Nb₂W (P3̄m1), biaxially strained by -0.5% in the (0001) plane
functional: PET-OMAD-S (machine-learned potential)
atomic volume: 16.8 Å3/atom

rock-salt zinc oxide, biaxially strained by -3% in the (110) plane
functional: GGA-PBE
static dielectric constant ε_0: 27.7
experiment: unstrained ZnO (wurtzite, P63mc): static permittivity = 8.5 (averaged)

Ag₃LiSn₂H₄ (C2)
functional: GGA-PBE
atomic volume: 15.3 Å3/atom

Sn₂LaKO₆ (P4/mmm)
functional: PBE+D3
electron band mass: 0.17 m0

CSi3 (P-4m2), at 9 GPa
functional: Tersoff (force field)
atomic volume: 13.6 Å3/atom

hafnium silicon telluride (HfSiTe) (P4/nmm), uniaxially strained by -1.5% along [110]
functional: LDA
density of electronic states g(E) within roughly 0.2 eV on either side of the Fermi level: 0.194 states/eV per atom

SnCa₃I₈ (P3m1), biaxially strained by +0.5% in the (0001) plane
functional: LDA
remark: doubtful
hole effective mass (harmonic mean over directions): 1.565 m0

WTiO₅ (Pmma)
functional: GGA-PBE
mass density: 6.094 g/cm3
average nearest-neighbor distance: 1.870 Å
lattice constant a: 7.467 Å
b lattice parameter: 3.774 Å
unit cell dimension c: 6.028 Å
average nearest-neighbor distance at the 5-coordinate Ti site: 1.967 Å